RhNi2Co3 (P4/mmm)
functional: PBEsol
compression modulus: 236 GPa